Crystal  Symmetry  System  observed  Method  Calculated energy band gap [eV]
Cu3N  Pm-3m  +2.4% biaxial strain in the (110) plane, other dimensions held  unstrained Cu3N (Pm-3m): band gap 1.75 eV  HISS  1.4
η-Sn$_{4}$Au  Ccce, #68  ε_[100] = -1.5%, uniaxial  -  hybrid DFT (HSE06)  0.0